{"compound": "Ga5 Ge6 O30 Sc7", "space_group": "P1", "method": "DFT (r2SCAN)", "avg. distance from Ga to its 6 NNs [angstrom]": 2.020}